Simulation summary

Stillinger-Weber (force field) predicts that ordered Cd0.5Zn0.5Se0.5Te0.5 in Pmm2, No. 25 (-1% biaxial strain parallel to (001)) (remark: without LO-TO splitting) has a highest zone-center phonon frequency of 306 cm-1. PET-OMat-S (machine-learned potential) gives theta-CuGa2 (remark: without LO-TO splitting) a highest zone-center phonon frequency of 223 cm-1. PBE+D3(BJ) predicts that GeS2 in P42/nmc, No. 137 (-1.5% biaxial strain parallel to (001)) (remark: without LO-TO splitting) has a highest zone-center phonon frequency of 460 cm-1. MACE-MPA-0 (machine-learned potential) predicts that Sc2Y3In3O12 in R3 (remark: without LO-TO splitting) has a highest zone-center phonon frequency of 619 cm-1.